DFT results

r²SCAN+rVV10 predicts that a surface O atom (bonded to 3 Zn, and to Mo of the adsorbate; 0.1 Å above the adsorbate-free surface's top heavy atom) beside intact adsorbed MoO2Cl2 on clean wurtzite ZnO(10-10) (areal coverage of 0.75 per square nanometer) (remark: partly dissociated, with a bond stretched by over 18%; at best metastable, as a reacted form is lower) has a length of the shortest oxygen–zinc bond of 2.07 Å, a longest O–Zn bond length of 2.15 Å and a d(O–Mo_ads) of 1.91 Å.